compound  symmetry  case  functional  remark  result
MgCu2Zn2O5  R3m, no. 160  lattice parameters set to MgCd2Zn2O5 values  GGA-PBEsol  without LO-TO splitting  highest-frequency Γ mode without LO–TO splitting 469 cm-1
Hg2SiTe4  I-42m, no. 121  -  r²SCAN  -  lowest zone-center optical phonon frequency (negative if imaginary) 32.14 cm-1; κl,avg (300 K, no isotope scattering) 0.968 W m⁻¹ K⁻¹